DFT results

Pt2CuAl2 (P3m1), lithium substituting for platinum (next to 5 Al, 3 Cu and 3 Pt), on 1 of 12 sublattice sites
functional: DFT-LDA
density of electronic states g(E) within roughly 0.4 eV on either side of the Fermi level: 0.394 states/eV per atom

W2MoS3Se3, atomically thin sheet
functional: r2SCAN meta-GGA
remark: doubtful
CBM depth below vacuum: 3.83 eV

PI3 (phosphorus triiodide) (R-3)
functional: PBE+D3(BJ)
remark: doubtful
Poisson's ratio (Hill): 0.099

δ′-dititanium nitride, (110) facet, d_slab = 7.3 Å
functional: DFT (PBEsol)
vacuum work function: 3.37 eV